Simulation summary

compound & case & method & remark & result \\
\hline
a free-standing (101) film of 6 cation layers cut from rutile (P42/mnm) TiO2 & 2×1 cell, with 3 H2O taken up on each face per 50 Å² cell & r²SCAN+rVV10 & not checked against measurements; sensitive to the arrangement of H & effective coordination number in cation layer 1 (counted from the face with the higher vacuum level) 5.1; effective coordination number in cation layer 2 (counted from the face with the higher vacuum level) 5.8; effective coordination number in cation layer 3 (counted from the face with the higher vacuum level) 5.9; effective coordination number in cation layer 4 (counted from the face with the higher vacuum level) 5.9; effective coordination number in cation layer 5 (counted from the face with the higher vacuum level) 5.8; effective coordination number in cation layer 6 (counted from the face with the higher vacuum level) 5.1 \\
gas-phase ion-pair formation e⁻ + SiCl2(NHtBu) → SiCl2⁻ + NHtBu⁺ (rearranged) + e⁻ & - & ωB97M-V//ωB97X-D3(BJ) & not checked against measurements & thermochemical threshold energy at 0 K 6.25 eV \\